When Li4AgBr5 [I4/mmm] is calculated with vdW-DF-cx, the m_h* (harmonic average over directions) is 0.497 m_0. When LiSbS3 [R3c] is calculated with DFT-PBE, the m_h* (harmonic average over directions) is 0.820 m_0, the G_H is 25.02 GPa, the Young's modulus (Voigt–Reuss–Hill average) is 63.11 GPa, the elastic stiffness constant C11 is 75.36 GPa and the elastic stiffness constant C12 is 25.76 GPa.